Simulation summary

1. MoS2, 2D sheet, uniaxial ΔL/L_0 = +1.6% along the in-plane direction orthogonal to a shortest lattice vector: DFT (PBEsol) ionization energy 6.0 eV
2. GeSe, 2D sheet, uniaxial ΔL/L_0 = -2% along the in-plane direction orthogonal to a shortest lattice vector: HSE06 hybrid DFT ionization energy 4.4 eV
3. Ga2SeS, 2D sheet: PBEsol+SOC (remark: doubtful) ionization energy 6.1 eV
4. PtPdS4, 2D sheet, under an in-plane biaxial strain of +1.5%: DFT (PBEsol) ionization energy 6.2 eV
5. WS2, 2D sheet, uniaxial ΔL/L_0 = +1% along the in-plane direction orthogonal to a shortest lattice vector: HSE06@PBE ionization energy 5.9 eV
6. BiSbSe2Te, 2D sheet, uniaxial strain of +1% parallel to the shortest primitive vector: DFT (PBEsol) ionization energy 5.6 eV
7. WMoSe4, sheet: DFT (PBEsol) ionization energy 5.1 eV
8. GaTe, 2D sheet: DFT (PBEsol) ionization energy 5.1 eV
9. GaSe, sheet, +1.5% biaxial strain in its plane: r2SCAN meta-GGA ionization energy 6.0 eV
10. GeSe2, sheet: PBE+SOC ionization energy 4.9 eV
11. Mg2SnBr6, sheet: DFT (PBE) ionization energy 6.2 eV
12. GeSSe, sheet: DFT (PBE) (remark: doubtful) ionization energy 6.0 eV
13. PtSe2, sheet, on the lattice of ZrSe2: PW91 ionization energy 5.8 eV
14. Ge2PBr, sheet, +1.2% biaxial strain in its plane: DFT (PBEsol) ionization energy 5.5 eV
15. SnSSe, sheet: HSE06 hybrid DFT (remark: doubtful) ionization energy 6.8 eV
16. Hf4P2Se3OCl2, sheet: DFT (PBE) (remark: doubtful) ionization energy 5.2 eV
17. WMoS4, 2D sheet: r2SCAN meta-GGA ionization energy 6.0 eV
18. WSe2, sheet, +2% biaxial strain in its plane: r2SCAN meta-GGA ionization energy 5.4 eV
19. WMoO6, 2D sheet, under an in-plane biaxial strain of -1%: rVV10 (remark: doubtful) ionization energy 8.9 eV
20. Hf2Sn2S3Se5, 2D sheet: DFT-LDA ionization energy 6.3 eV
21. LaTe2I2, 2D sheet, fixed HfTe2I2 cell: r2SCAN+SOC ionization energy 5.6 eV
22. As2Te3, 2D sheet: DFT (PBE) ionization energy 4.8 eV
23. W2SSe3, sheet: DFT (PBEsol) (remark: doubtful) ionization energy 5.4 eV
24. WSeTe, 2D sheet: DFT (PBEsol) (remark: doubtful) ionization energy 4.7 eV
25. SnGeSe2, sheet: DFT-LDA ionization energy 5.0 eV
26. Mn2PAsS6, sheet: DFT-LDA (remark: doubtful) ionization energy 5.2 eV
27. MoSe2, 2D sheet: HSE06@PBE ionization energy 5.4 eV
28. Sn3Ge5S4Se4, 2D sheet: HSE06 hybrid DFT (remark: doubtful) ionization energy 4.8 eV
29. HfSnSSe3, 2D sheet, under an in-plane biaxial strain of +3%: DFT (PBEsol) (remark: doubtful) ionization energy 5.9 eV
30. InTe, 2D sheet: AM05 ionization energy 5.3 eV
31. SnBrI, sheet, on the lattice of PbBrI: PW91 (remark: doubtful) ionization energy 6.0 eV
32. CaCl2, sheet, -1.2% biaxial strain in its plane: revPBE+D3(BJ) ionization energy 8.3 eV